DFT results

hybrid DFT (HSE06) predicts that Li2ZnSnSeTe3 in #8 (remark: doubtful) has a hole mass (harmonic mean over directions) of 0.402 m_e. hybrid DFT (HSE06) gives boron monoselenide in #194 (remark: doubtful: it includes the strain energy of another functional's geometry) a formation energy of 1.13 eV/atom. DFT (PBEsol) predicts that Cd3Be2S4Se in #160 has a mean electron effective mass of 0.16 m_e. DFT (PBEsol) gives NaRa2O6Br in #225 a shear modulus (Hill average) of 46.15 GPa, a Young's modulus (Hill average) of 117.2 GPa, an elastic constant C11 of 139.9 GPa, an elastic constant C12 of 57.52 GPa and an elastic constant C44 of 49.79 GPa.